Simulation summary

Within PET-OMat-S (machine-learned potential), Cu2NF (P-4m2) (+3% biaxial strain in the (001) plane, other dimensions held) is found to have an E<sub>strain</sub> of 12.30 meV atom⁻¹ and a mean biaxial stress (tension positive) of 5.141 GPa.
Within SevenNet-l3i5+D3(BJ) (machine-learned potential), SrSbSe<sub>2</sub>F (P4/nmm, no. 129) (+1.2% biaxial strain in the (001) plane) is found to have an E<sub>strain</sub> of 2.401 meV atom⁻¹ and a mean biaxial stress (tension positive) of 1.328 GPa.
InGaO<sub>3</sub> (R3c, no. 161) (+1.6% biaxial strain in the (0001) plane, other dimensions held) was studied in PBEsol, where its E<sub>strain</sub> equals 8.152 meV atom⁻¹ and its mean biaxial stress (tension positive) equals 7.151 GPa.
SnGeSe<sub>2</sub> (R-3m, no. 166) (+5.4% shear strain between [11-20] and [1-100]) was studied in PET-OMat-S (machine-learned potential), where its E<sub>strain</sub> equals 6.816 meV atom⁻¹ and its τ equals 1.621 GPa.
BaCu<sub>3</sub>O<sub>4</sub> (Cmmm, no. 65) (+2.4% shear strain between [100] and [001]) was studied in SevenNet-l3i5 (machine-learned potential), where its E<sub>strain</sub> equals 0.553 meV atom⁻¹ and its τ equals 0.474 GPa.
Within MACE-MPA-0 (machine-learned potential), GeSn2N4 (P21/m) (+2% uniaxial strain along [001]) is found to have an E<sub>strain</sub> of 2.017 meV atom⁻¹ and a uniaxial normal stress (compression negative) of 2.107 GPa.
Within PET-OMAD-S+D3(BJ) (machine-learned potential), a 2D sheet of BiSbTe<sub>3</sub> (-1.5% biaxial strain in its plane) is found to have an E<sub>strain</sub> of 2.502 meV atom⁻¹ and an avg. in-plane σ<sub>2D</sub> (tension > 0) of -0.880 N/m.
Within LDA, Mo2Se3Te (P3m1) (-3% biaxial strain in the (0001) plane) is found to have an E<sub>strain</sub> of 26.71 meV atom⁻¹ and a mean biaxial stress (tension positive) of -7.150 GPa.
Ti<sub>2</sub>HfCN<sub>2</sub> (P3m1, no. 156) (+2% biaxial strain in the (0001) plane) was studied in SevenNet-l3i5 (machine-learned potential), where its E<sub>strain</sub> equals 12.17 meV atom⁻¹ and its mean biaxial stress (tension positive) equals 9.056 GPa.
Within LDA, BN (P-6m2, no. 187) (+2% biaxial strain in the (0001) plane) is found to have an E<sub>strain</sub> of 23.09 meV atom⁻¹ and a mean biaxial stress (tension positive) of 20.29 GPa.
Within rev-vdW-DF2, MgSnO<sub>3</sub> (R3m, no. 160) (+2% biaxial strain in the (0001) plane) is found to have an E<sub>strain</sub> of 11.54 meV atom⁻¹ and a mean biaxial stress (tension positive) of 6.471 GPa.
Within MACE-MPA-0 (machine-learned potential), CoNi<sub>2</sub>Cu (P2/m, no. 10) (-3.6% biaxial strain in the (010) plane, other dimensions held) is found to have an E<sub>strain</sub> of 45.34 meV atom⁻¹ and a mean biaxial stress (tension positive) of -20.10 GPa.
Within PET-OMAD-S (machine-learned potential), ZrAgZnC<sub>2</sub> (I-4m2, no. 119) (-2.4% biaxial strain in the (001) plane) is found to have an E<sub>strain</sub> of 12.56 meV atom⁻¹ and a mean biaxial stress (tension positive) of -4.701 GPa.
YGe<sub>2</sub>SbTe<sub>5</sub> (P3m1, no. 156) (+1.5% biaxial strain in the (0001) plane, other dimensions held) was studied in rev-vdW-DF2, where its E<sub>strain</sub> equals 3.875 meV atom⁻¹ and its mean biaxial stress (tension positive) equals 1.357 GPa.
NaBiTi<sub>2</sub>O<sub>6</sub> (C2/m, no. 12) (+1% biaxial strain in the (100) plane) was studied in r²SCAN, where its E<sub>strain</sub> equals 1.270 meV atom⁻¹ and its mean biaxial stress (tension positive) equals 1.510 GPa.
Within PBEsol, Ca<sub>2</sub>RuO<sub>4</sub> (Cmce, no. 64) (+1% biaxial strain in the (001) plane) (remark: doubtful) is found to have an E<sub>strain</sub> of 1.463 meV atom⁻¹ and a mean biaxial stress (tension positive) of 2.146 GPa.
Within SevenNet-0 (machine-learned potential), Th2S3-type Ti<sub>2</sub>O<sub>3</sub> (Pnma, no. 62) (+3% biaxial strain in the (001) plane, other dimensions held) is found to have an E<sub>strain</sub> of 23.26 meV atom⁻¹ and a mean biaxial stress (tension positive) of 12.74 GPa.
Fe (I4/mmm, no. 139) (-1% biaxial strain in the (100) plane) was studied in PET-OMat-S (machine-learned potential) (remark: doubtful), where its E<sub>strain</sub> equals 2.320 meV atom⁻¹ and its mean biaxial stress (tension positive) equals -4.073 GPa.
Within PBE, Y2ScInN4 (I4/mmm) (+1% biaxial strain in the (110) plane) is found to have an E<sub>strain</sub> of 2.927 meV atom⁻¹ and a mean biaxial stress (tension positive) of 3.397 GPa.
HfZrTi2O8 (Pm) (+4.5% shear strain between [100] and [010]) was studied in PET-OMAD-S (machine-learned potential), where its E<sub>strain</sub> equals 2.074 meV atom⁻¹ and its τ equals 0.824 GPa.
FeMnNi (Fmm2) (-1% uniaxial strain along [100]) was studied in MEAM (force field), where its E<sub>strain</sub> equals 0.309 meV atom⁻¹ and its uniaxial normal stress (compression negative) equals -0.822 GPa.
Within MACE-MPA-0+D3(BJ) (machine-learned potential), CdI2-type SnSe<sub>2</sub> (-1.5% biaxial strain in the (0001) plane) is found to have an E<sub>strain</sub> of 4.419 meV atom⁻¹ and a mean biaxial stress (tension positive) of -1.885 GPa.
InBN<sub>2</sub> (Cm, no. 8) (+3% uniaxial strain along [010], other dimensions held) was studied in LDA, where its E<sub>strain</sub> equals 15.85 meV atom⁻¹ and its uniaxial normal stress (compression negative) equals 14.75 GPa.
Within PBE, CdZn<sub>2</sub>S<sub>3</sub> (P3m1, no. 156) (-1.2% biaxial strain in the (0001) plane) is found to have an E<sub>strain</sub> of 2.670 meV atom⁻¹ and a mean biaxial stress (tension positive) of -1.467 GPa.
SnC (P6<sub>3</sub>mc, no. 186) (+1.5% shear strain between [1-100] and [11-20]) was studied in PET-OMat-S (machine-learned potential), where its E<sub>strain</sub> equals 1.035 meV atom⁻¹ and its τ equals 1.335 GPa.
Ba<sub>2</sub>MnMoO<sub>6</sub> (Fm-3m, no. 225) (+3% biaxial strain in the (001) plane) was studied in PBEsol (remark: doubtful), where its E<sub>strain</sub> equals 4.419 meV atom⁻¹.
Ga<sub>3</sub>AlAsSb<sub>3</sub> (R3m, no. 160) (+3% biaxial strain in the (0001) plane) was studied in PET-MAD-S 1.6+D3(BJ) (machine-learned potential), where its E<sub>strain</sub> equals 18.73 meV atom⁻¹ and its mean biaxial stress (tension positive) equals 3.519 GPa.
Ti<sub>2</sub>SiGeO<sub>8</sub> (Imm2, no. 44) (-3% biaxial strain in the (001) plane) was studied in rigid-ion Morse (force field), where its E<sub>strain</sub> equals 26.09 meV atom⁻¹ and its mean biaxial stress (tension positive) equals -15.25 GPa.
Within CHGNet 0.3.0 (machine-learned potential), ScMg2Se3F (P-6m2) (+3% biaxial strain in the (0001) plane, other dimensions held) is found to have an E<sub>strain</sub> of 17.30 meV atom⁻¹ and a mean biaxial stress (tension positive) of 4.377 GPa.
Within LDA, HgZnS<sub>2</sub> (P3m1, no. 156) (-2.4% biaxial strain in the (0001) plane) is found to have an E<sub>strain</sub> of 8.209 meV atom⁻¹ and a mean biaxial stress (tension positive) of -2.582 GPa.
Within PBEsol, Ta<sub>3</sub>NbO<sub>10</sub> (Amm2, no. 38) (+0.5% uniaxial strain along [100]) is found to have an E<sub>strain</sub> of 0.318 meV atom⁻¹ and a uniaxial normal stress (compression negative) of 1.006 GPa.
Pb<sub>3</sub>S<sub>2</sub>Se (P-3m1, no. 164) (+0.75% uniaxial strain along [0001]) was studied in SevenNet-0 (machine-learned potential), where its E<sub>strain</sub> equals 0.174 meV atom⁻¹ and its uniaxial normal stress (compression negative) equals 0.266 GPa.